{"formula": "breakdown of Mo(PF2)2(PF3)3 already adsorbed on molybdenum (110) into Mo(PF2)(PF3)3* and PF2*", "xc": "RPBE//rev-vdW-DF2", "remark": "this method puts whole depositions too far uphill; a bond is so stretched that an adsorbate may be little more than its pieces", "energy change of the surface reaction, each species adsorbed on its own [eV]": -0.48}
{"formula": "e + WHCl3 → Cl + WHCl2+ + 2e (dissociative ionization, gas phase)", "xc": "r²SCAN-D4//ωB97X-D3(BJ)", "remark": "not checked against measurements", "E_th (thermochemical, 0 K) [eV]": 12.44}